compound, symmetry, system, method, remark, result
S2 Se2 Ti1 W1, -, 2D slab, PBEsol, -, work function φ 5.69 eV
ε-InSe, P-6m2, +3% biaxial strain in the (0001) plane, PET-OMAD-S+D3(BJ) (machine-learned potential), -, mean atomic volume 28.3 Å³/atom
Ca2 Fe1 O6 Sb1, "P21/m, monoclinic", +1.5% equibiaxial strain in (100), PBE, not the ground state; doubtful, electronic DOS in a window of about ±0.4 eV centered on the Fermi energy 0.175 states/eV per atom; spin polarization ratio near the Fermi energy -41.88 %
intermetallic Mn3Fe2Ni5, "P4/mmm, tetragonal", -0.75% equibiaxial strain in (001), PBE, -, net spin moment 2.01 μ_B/atom
h-boron nitride, "P63/mmc, hexagonal", uniaxially strained by +2% along [0001], optB88-vdW, doubtful, hole effective mass (harmonic mean over directions) 1.006 m0
hafnium nickel germanide (HfNiGe5), "P4/mmm, tetragonal", -, MACE-MPA-0 (machine-learned potential), without LO-TO splitting, highest optical phonon frequency at Γ 175 cm-1
C1 N2 Sn1, "R-3m, rhombohedral", -, PBEsol, -, mean atomic volume 15.9 Å³/atom
Al6 As1 P5, "P3m1, trigonal", -, PBE, -, mean atomic volume 21.3 Å³/atom
calcium zinc oxide (CaZn3O4), "Pm, monoclinic", -, PBEsol, doubtful: it includes the strain energy of another functional's geometry, formation energy from the elements -1.77 eV per atom
Al1 As6 In4 Sb1, "C222, orthorhombic", -, PBE, -, volumetric mass density 5.001 g/cm3; mean NN distance 2.611 angstrom; lattice parameter along the a axis 6.194 angstrom; unit-cell edge length b 18.26 angstrom; c lattice constant 6.208 angstrom; average Sb-site bond length (4 nearest neighbors) 2.806 angstrom
intermetallic MnCo5Pd2, "P3m1, trigonal", -, MACE-MPA-0 (machine-learned potential), -, mean atomic volume 12.5 Å³/atom
Al1 B1 N2, "P-6m2, hexagonal", -, GW (G0W0@PBE), -, computed minimum vertical band gap 4.087 eV